At the r²SCAN level, CoMnSc (space group Imma, #74) shows a μ_Sc of -0.56 μB, a μ_Mn of 3.16 μB and a μ_Co of 1.61 μB.
At the r²SCAN level, EuCo8P5 (space group Pmmn) shows a μ_Eu of 6.68 μB.
According to r²SCAN+U, CoMnFeO4 (space group P4122) has a μ_Co of -2.46 μB, a μ_Mn of 3.37 μB and a μ_Fe of 3.97 μB.
According to r²SCAN+rVV10, IrRh2Ba8 (space group C2/m, #12) has a μ_Ir of 0.08 μB.